DFT results

r2SCAN+rVV10 predicts that an orthorhombic (Pca2_1) Hf$_{0.5}$Zr$_{0.5}$O$_{2}$(001) ferroelectric capacitor with Hf-terminated HfN(111) electrodes at zero bias (8 cation planes thick, ordered alloy, rock-salt HfN strained to fit the film, abrupt single-domain model, polarization counted from cubic fluorite, polarized from bottom to top, with one O moved from the film's outermost layer into the electrode at the top interface, one per 79 Å², neutral cell, planes counted from the interface that the polarization points away from) (remark: not checked against measurements; the electrode is strained by up to 5.3%; the film became distorted at an interface) has a defect-induced band shift relative to the Fermi level in cation plane 7 of 0.17 eV and a defect-induced band shift relative to the Fermi level in cation plane 8 of 0.16 eV.